{"formula": "pyridine adsorbed on Si(111), with one OH on each top Si atom", "case": "coverage 0.87 per nm², intact", "xc": "r2SCAN+rVV10", "remark": "an idealized termination; some Bader basins are ill defined", "net Bader charge of the adsorbate [e]": 0.08}
{"formula": "bare TiO₂ anatase (101) surface", "case": "surface Ti atom (bonded to 5 O, and to O of the adsorbate; 0.7 Å below the adsorbate-free surface's top heavy atom; one of 3 alike) beside the adsorbed product of the step Ti(OiPr)4 → Ti(OiPr)3* + OiPr*, areal coverage of 0.86 per square nanometer", "xc": "r2SCAN+rVV10", "remark": "the product may have lower forms", "d_min(Ti–O) [angstrom]": 1.83, "d_max(Ti–O) [angstrom]": 2.08, "Ti–O(ads) bond length [angstrom]": 2.16}
{"formula": "bare, unpassivated (101̄0) AlN", "case": "surface Al atom (bonded to 3 N, and to O of the adsorbate; level with the adsorbate-free surface's top heavy atom) beside intact adsorbed N2O, areal coverage of 1.08 per square nanometer", "xc": "PBEsol ΔSCF on r2SCAN+rVV10 geometries", "remark": "its lab check passed, but had no case like this; its calibration, in a metal, may not carry over", "BE(Al 2p3/2) relative to E_vac of the surface prior to adsorption (single-line experimental calibration) [eV]": 78.16}
{"formula": "alpha-Ga2O3", "sg": "R-3c", "case": "Ir on Ga's site", "xc": "HSE06 hybrid DFT", "zero-phonon transition energy for hole capture by the q = 0 defect [eV]": 2.40, "relaxation energy for hole capture in charge state 0 [eV]": 0.81, "mean phonon energy of the q → q + 1 hole-capture transition with q = 0 [meV]": 74, "lower limit of the Huang-Rhys parameter for hole capture at q = 0": 10.9, "classical hole capture barrier (q = 0) [eV]": 0.78, "peak emission energy E_em for hole capture at charge 0 (if radiative) [eV]": 1.59}
{"formula": "non-crystalline SiO₂ on top of a single MoS₂ monolayer", "case": "Si atom (bonded to 3 O at 1.65 to 1.66 Å and 1 Si at 2.42 Å; 1.4 Å from the defect's centre; 3.3 Å into the amorphous SiO2 from the interface) at an O vacancy (charge 0; 2.7 Å into the amorphous SiO2 from the interface) in a stack", "xc": "HSE06 on HSE06+D3(BJ) geometries", "remark": "one small model of the interface", "silicon partial atomic charge (IAO scheme, ground state) [e]": 1.33}
{"formula": "Sn", "sg": "I41/amd", "case": "white-tin-type structure, in tension along [110], other stresses relaxed", "xc": "r2SCAN meta-GGA", "lowest normal-mode frequency of a small supercell at tensile strain ε = 12.5% (centre-of-mass translations omitted, negative for an unstable mode) [THz]": 0.50}
{"formula": "tungsten carbide", "sg": "P6̄m2, No. 187", "case": "bound Ar–vacancy pair, with the vacancy on the W site,", "xc": "RPBE on rescaled r2SCAN geometries", "remark": "not checked against measurements; the small cell strains the interstitial, raising its energy", "common logarithm of the vacancy content per matrix atom that puts half of the Ar in Ar–vacancy complexes at 100 °C": -119.0, "common logarithm of the vacancy content per matrix atom that puts half of the Ar in Ar–vacancy complexes at 400 °C": -66.1, "common logarithm of the vacancy content per matrix atom that puts half of the Ar in Ar–vacancy complexes at 800 °C": -41.5}
{"formula": "a-GaZnO (Ga:Zn = 1:1)", "case": "O atom (neighbours Ga at 1.83 Å (which has 4 O), Zn at 1.94 Å (4 O), Zn at 2.02 Å (4 O); 3.4 Å from the defect) at an O vacancy (charge 0; the missing O was bonded to 1 Ga and 3 Zn; nearest metals Ga at 1.6 Å, Zn at 1.8 Å, Zn at 2.5 Å, Zn at 2.7 Å and Ga at 3.6 Å)", "xc": "LAK with a full core hole on r2SCAN geometries", "remark": "such values missed their lab check; a learned potential made the glass", "shift in the O K-edge absorption threshold with respect to the same atom without the defect [eV]": -0.22, "E_centroid(with defect) − E_centroid(without defect) for the same atom's O K-edge absorption [eV]": 0.35}
{"formula": "a-GaZnO (Ga:Zn = 5:1)", "case": "Ga atom (with a share of the trapped electrons; neighbours O at 1.92, 1.92, 2.11 and 2.27 Å; nearest metal Ga at 2.43 Å; 1.69 Å from the defect) at an O vacancy holding one H (charge -1; as H on metal; the missing O was bonded to 3 Ga and 1 Zn; nearest metals Ga at 1.6 Å, Ga at 1.7 Å, Ga at 2.3 Å, Zn at 2.6 Å and Ga at 3.4 Å)", "xc": "HSE06 on r2SCAN geometries", "remark": "such values missed their lab check; a learned potential made the glass; metals trap two of the electrons", "⁷¹Ga quadrupole coupling constant (C_Q) [MHz]": -28.4, "asymmetry parameter of the nuclear quadrupole interaction": 0.83}
{"formula": "MoO₂Cl₂ adsorption complex on clean Ru(101̄0)", "case": "coverage 1.09 per nm², reacted: split into MoO2Cl (on Ru) and Cl (on Ru), 1 Mo-Cl bond opened", "xc": "rev-vdW-DF2", "remark": "the same calculation in r2SCAN+rVV10 missed its lab check; other products may be lower", "reactive adsorption energy from the gas (negative if exothermic) [eV]": -4.55}
{"formula": "amorphous SiO2 with 4.1 OH per nm²", "case": "reaction O-H* + O-NbCl4* → (O)2NbCl3* + HCl (later ligand exchange; following O-H* + NbCl5 → O-NbCl4* + HCl; the grafted Nb is bonded to one O and one OH of the surface), 1.45 nm² cell", "xc": "r2SCAN+rVV10", "remark": "one patch of a glass that a learned potential made", "transition-state Bader charge of the reacting Nb atom [e]": 2.68, "transition-state Bader charge of the reacting Cl atom [e]": -0.60}
{"formula": "a-GaZnO (Ga:Zn = 2:1)", "case": "O atom (bonded to 1 Ga and 2 Zn; 3.52 Å from the defect) at interstitial H (charge -1; as a hydroxyl; nearest metals Ga at 2.4 Å, Zn at 2.7 Å, Ga at 2.8 Å, Ga at 3.0 Å and Ga at 3.0 Å)", "xc": "LAK on r2SCAN geometries", "remark": "such values missed their lab check; a learned potential made the glass; metals trap two of the electrons", "electric quadrupole coupling constant C_Q of the O-17 nucleus [MHz]": 4.37}
{"formula": "CH₃CH₂CHCH₂(a) → CH₃CHCHCH₂(a) + H(a) on the Ir(100) facet", "xc": "harmonic transition-state theory on r2SCAN+rVV10//rev-vdW-DF2", "remark": "the same calculation in rev-vdW-DF2 missed its lab check on barriers", "base-10 logarithm of the forward reaction rate constant in s⁻¹ at 200 °C": 10.7, "base-10 logarithm of the forward reaction rate constant in s⁻¹ at 300 °C": 11.0, "base-10 logarithm of the forward reaction rate constant in s⁻¹ at 400 °C": 11.3, "base-10 logarithm of the per-site reverse rate constant in s⁻¹ at 300 °C and unit coverages": 3.6, "log₁₀ of the surface reaction probability per collision from the gas phase at 300 °C": 0.0}
{"formula": "the aqueous cleavage of the In-O bond of In(OH)2(H2O)-OIn(OH)2(H2O) (a cluster model of In2O3) by acetic acid", "case": "3 further explicit waters, etchant at 1 mol/L, a path on which the metal first binds the new group", "xc": "ωB97M-V/SMD//B3LYP-D4", "remark": "this method missed its lab check; includes the metal's uptake of water; the metal may hold too few waters; forms with a further bridge, which can be much lower, were left out", "ΔG(separated reactants → product complex) at 25 °C [kJ mol⁻¹]": -63.8}
{"formula": "polar orthorhombic hafnia", "sg": "Pca2₁, No. 29", "case": "defect pair of the hydrogen interstitial and a substitutional carbon impurity at the oxygen site, charge 0, spin 1/2, on the O site with 3 Hf at a mean 2.10 Å, about C1 symmetry, nucleus: Hf with 6 O at 2.07 to 2.22 Å, 1 C at 2.14 Å and 1 H at 2.55 Å, 2.14 Å from the atom with the most spin", "xc": "DD-PBE0 on HSE06 geometries", "remark": "this charge is never the stable one; the electron may be partly the host's own", "net unpaired spin inside the atomic Voronoi polyhedron [electrons]": 0.004}
{"formula": "hydroxylated hexagonal (wurtzite) ZnO(101̄0) with terminal OH at 3.0, bridging OH at 3.0 and H₂O at 3.0 per nm²", "case": "Hf atom (in C9H24HfN3; bonded to 3 N, and to 2 O of the surface) of the adsorbed product of the step O-H* + Hf(NEtMe)4 → O-Hf(NEtMe)3* + HNEtMe, areal coverage of 0.75 per square nanometer", "xc": "HSE06 ΔSCF on r2SCAN+rVV10 geometries", "remark": "its lab check passed, but had no case like this; its calibration, in a metal, may not carry over; the product may have lower forms; less sure for a transition metal in a compound", "BE(Hf 4f7/2) relative to E_vac of the surface prior to adsorption (single-line experimental calibration) [eV]": 19.94}